Simulation summary

| compound | space group | case | theory | result | observed |
|---|---|---|---|---|---|
| PtSnTa₂Se₈ | P3m1 | - | GGA-PBE | calculated band-gap energy 0.0 eV | - |
| ZnSiO3 | Imm2 | +1% biaxial strain in the (010) plane | PBEsol+D3 | harmonic mean of the directional hole effective masses 0.958 mₑ | - |
| Na₂Ca₃Te₄ | P4̄3m | - | PBE0 | calculated direct gap E_g,dir 4.535 eV | - |
| YAg₂ | I4/mmm | +1.5% shear strain between [110] and [001] | MACE-MPA-0 (machine-learned potential) | lowest zone-center optical phonon frequency (negative if imaginary) 95.19 cm-1 | - |
| Al₃As₂Sb | I4̄m2 | Imm2 order | GGA-PBEsol | calculated band-gap energy 1.1 eV | - |
| Sb | Cmmm | - | DFT-LDA | DOS near E_F (about ±0.4 eV) 0.544 states/eV per atom | - |
| Zn₃P₂ | P3̄m1 | - | PET-MAD-S 1.6 (machine-learned potential) | enthalpy of formation -0.1 eV/atom | Zn3P2 (tetragonal, P42/nmc): formation enthalpy -159 kJ/mol, or -0.3296 eV/atom (298 K) |
| Ir₄GeSi₃ | R3 | - | MACE-MPA-0 (machine-learned potential) | atomic volume 14 Å³/atom | - |
| GaGe | P6₃/mmc | - | AM05 | calculated band-gap energy 0.0 eV | - |
| Al₂AgCu | P6̄m2 | - | PET-OMat-S (machine-learned potential) | lowest zone-center optical phonon frequency (negative if imaginary) 75.49 cm-1 | - |
| MgCd₂ZnS₄ | P3m1 | +2% uniaxial strain along [1-100], other dimensions held | mBJ | effective mass of electrons 0.29 mₑ | - |
| Li₂AlGa₂As | P3m1 | +1.5% biaxial strain in the (10-10) plane | GGA-PBEsol | DOS near E_F (about ±0.2 eV) 0.208 states/eV per atom; energy relative to the unstrained structure 2.261 meV/atom; mean in-plane normal stress in the tension-positive convention 1.315 GPa | - |
| Mo₃Zr₂N₅ | R3̄m | - | PET-OMat-S (machine-learned potential) | enthalpy of formation -0.8 eV/atom | - |
| Fe₂CoNi | I4̄m2 | -2.4% uniaxial strain along [110] | PET-OMat-S (machine-learned potential) | atomic volume 11 Å³/atom | - |
| PbHgS₂ | P3m1 | - | rSCAN | atomic volume 31 Å³/atom | - |
| Mn₂Fe₃Ni₇ | Fmmm | +0.5% biaxial strain in the (001) plane | GGA-PBEsol | atomic volume 11 Å³/atom | - |